Computed values

- Ga2AlSb3 (Pmm2), Sn substituting for Ga (site 2 of 3), 1 in 8: MACE-MPA-0+D3(BJ) (machine-learned potential) substitution energy E<sub>sub</sub> 0.44 eV
- ferroelectric lithium niobate (R3c), Pt dopant on a Nb site, sublattice concentration 1/8: DFT-PBEsol substitution energy E<sub>sub</sub> 9.06 eV
- Cu-Al compound CuAl<sub>7</sub> (Cm), Pb dopant on an Al site (next to 8 Al and 4 Cu), sublattice concentration 1/42: DFT-r2SCAN substitution energy E<sub>sub</sub> 1.63 eV
- Zr-Pd-Au compound Zr<sub>2</sub>PdAu (P4/mmm), Cu dopant on an Au site, sublattice concentration 1/8: PET-OMAD-S (machine-learned potential) substitution energy E<sub>sub</sub> 0.97 eV
- niobium tungsten carbide Nb<sub>5</sub>WC<sub>3</sub> (P3m1), Ta dopant on a W site, sublattice concentration 1/4: DFT-PBEsol substitution energy E<sub>sub</sub> -0.79 eV
- La4AgZn2Al (R-3m), Ga substituting for Al, 1 in 4: SOGGA (remark: doubtful: it includes the strain energy of another functional's geometry) substitution energy E<sub>sub</sub> -0.51 eV
- Pt<sub>3</sub>SeS<sub>5</sub>, Al dopant on a Pt site (next to 6 S) in a sheet, sublattice concentration 1/9: DFT-r2SCAN substitution energy E<sub>sub</sub> -0.84 eV
- Ti-Nb-Mo-Ga compound TiNbMoGa (P4mm), Ge dopant on a Ga site, sublattice concentration 1/8: DFT-PBEsol substitution energy E<sub>sub</sub> -0.18 eV
- Zr4MoIn3 (P4/mmm), Ta substituting for Zr (13-fold site), 1 in 16: PET-MAD-S 1.6 (machine-learned potential) substitution energy E<sub>sub</sub> 0.26 eV
- Ga<sub>5</sub>AlP<sub>2</sub>Sb<sub>4</sub> (P3m1), In dopant on an Al site, sublattice concentration 1/4: DFT-r2SCAN substitution energy E<sub>sub</sub> 0.36 eV
- calcium lanthanum gallium silicide CaLaGaSi (Amm2), Sn dopant on a Si site, sublattice concentration 1/7: DFT-HSE06 substitution energy E<sub>sub</sub> -0.11 eV
- iridium germanide IrGe<sub>4</sub> (P3<sub>1</sub>21), Y dopant on an Ir site, sublattice concentration 1/6: DFT-HSE06 substitution energy E<sub>sub</sub> 2.31 eV